DFT results

crystal; case; method; remark; result
methylated amorphous SiO2 (a model of SiOCH), with 2.8 Si-CH3 and 1.4 OH per nm²; reaction O-H* + Ru(PhEt)(Et-chd) → O-Ru(PhEt)(Et-chd·H)* (Ru(PhEt)(Et-chd) = (1-ethyl-1,4-cyclohexadiene)(ethylbenzene)ruthenium), 1.45 nm² cell, gas at 10 Pa; transition-state theory on HSE06-D3(BJ)//r2SCAN+rVV10; "r2SCAN+rVV10 missed its lab check on sticking probabilities; a lower path may exist; one patch of a glass that a learned potential made; the product can fall back, so it assumes a further step that takes 1 s; the slab may have a lower form; with estimated vibrations"; "log10(net TOF / s⁻¹) at 150 °C, without competing reactions -11.6; log10(net TOF / s⁻¹) at 250 °C, without competing reactions -12.5; log10(net TOF / s⁻¹) at 350 °C, without competing reactions -13.1; log10(net TOF / s⁻¹) at 450 °C, without competing reactions -13.5"
a-HfO2 with an OH site density of 6.7 sites/nm²; "reaction [C4H9S]* + MoCl5 → Cl* + [C4H9S]MoCl4 at a full inhibitor layer of butanethiol (bound by BuSH + OH* → C4H9S* + H2O; 3.3 per nm²), lateral cell area 1.19 nm², under 10 Pa of gas"; transition-state theory on HSE06-D3(BJ)//r2SCAN+rVV10; "not checked against measurements; an unconfirmed saddle; in the adsorbed product the ligand only bridges to the surface; one patch of a glass that a learned potential made; the separated products may be too high; with estimated vibrations"; "log10(net TOF / s⁻¹) at 250 °C, without competing reactions 4.1; log10(net TOF / s⁻¹) at 400 °C, without competing reactions 4.1; log10(net TOF / s⁻¹) at 550 °C, without competing reactions 4.0"
amorphous Si3N4 with surface densities of 4.3 NH2 and 4.3 NH per nm²; "reaction APTES → SiC9H23NO3* (in which the surface's N-Si bond parts; APTES = (3-aminopropyl)triethoxysilane), lateral cell area 1.16 nm², under 10 Pa of gas"; transition-state theory on rev-vdW-DF2//r2SCAN+rVV10; "this method missed its lab check on sticking probabilities; crowded by its periodic images; its edge-sharing tetrahedra may be unusually reactive; one patch of a glass that a learned potential made; other bonds change too; the product can fall back, so it assumes a further step that takes 1 s; the slab has a lower form; with estimated vibrations"; "log10(net TOF / s⁻¹) at 150 °C, without competing reactions -6.1; log10(net TOF / s⁻¹) at 250 °C, without competing reactions -5.4; log10(net TOF / s⁻¹) at 350 °C, without competing reactions -4.9; log10(net TOF / s⁻¹) at 450 °C, without competing reactions -5.8"
a-Al2O3 with an OH site density of 7.2 sites/nm²; "reaction [C4H9O3P]H* + Ru(EtCp)2 → [C4H9O3P]Ru(EtCp)* + EtCpH (Ru(EtCp)2 = bis(ethylcyclopentadienyl)ruthenium) at a full inhibitor layer of butylphosphonic acid (bound by BuPO3H2 + OH* → PC4H10O3* + H2O; 5.4 per nm²), less one molecule per cell,, lateral cell area 1.11 nm², under 10 Pa of gas"; transition-state theory on HSE06-D3(BJ)//r2SCAN+rVV10; "not checked against measurements; one patch of a glass that a learned potential made; the reference layer relaxed to a lower form; the slab has a lower form; with estimated vibrations"; "log10(net TOF / s⁻¹) at 150 °C, without competing reactions -24.1; log10(net TOF / s⁻¹) at 250 °C, without competing reactions -19.9; log10(net TOF / s⁻¹) at 350 °C, without competing reactions -17.1"
bare tungsten(110); "reaction MoCl5 → MoCl4* + Cl* at a full inhibitor layer of CF3COOH (bound by CF3COOH → C2OF3* + O* + ½ H2; 3.4 per nm²), less one molecule per cell,, lateral cell area 1.48 nm², under 10 Pa of gas"; transition-state theory on optB88-vdW//r2SCAN+rVV10; "not checked against measurements; from a constrained structure, not a true saddle; with estimated vibrations"; "log10(net TOF / s⁻¹) at 250 °C, without competing reactions 4.1; log10(net TOF / s⁻¹) at 400 °C, without competing reactions 3.8; log10(net TOF / s⁻¹) at 550 °C, without competing reactions 2.0"
bare ruthenium(0001); "reaction [C2H3O2]* + MoCl5 → Cl* + [C2H3O2]MoCl4* at a full inhibitor layer of acetic acid (bound by AcOH → C2H3O2* + ½ H2; 7.6 per nm²), less one molecule per cell,, lateral cell area 1.57 nm², under 10 Pa of gas"; transition-state theory on optB88-vdW//r2SCAN+rVV10; "not checked against measurements; from a constrained structure, not a true saddle; the adsorbed precursor is ionized, so this holds only at about one per cell; the product can fall back, so it assumes a further step that takes 1 s; the top may be a constrained point on the way into the layer; with estimated vibrations"; "log10(net TOF / s⁻¹) at 250 °C, without competing reactions 1.5; log10(net TOF / s⁻¹) at 400 °C, without competing reactions 0.2; log10(net TOF / s⁻¹) at 550 °C, without competing reactions -2.4"